When ordered ZrSe₀.₇₅S₀.₂₅ (C2) is calculated with DFT (r2SCAN), the G_Hill is 82.58 GPa, the Young's modulus E in the Hill approximation is 204.7 GPa, the νH is 0.240, the longitudinal wave velocity of the polycrystalline aggregate is 5.992 km/s, the S-wave velocity of the polycrystalline material is 3.506 km/s and the elastic Debye temperature θD is 429.4 K. When CdHfN₂ (I4₁/amd) is calculated with PET-OMat-S (machine-learned potential), the G_Hill is 82.96 GPa, the Young's modulus E in the Hill approximation is 214.2 GPa, the C11 is 311.9 GPa, the C12 is 163.8 GPa, the C13 is 119.5 GPa and the C33 is 185.7 GPa.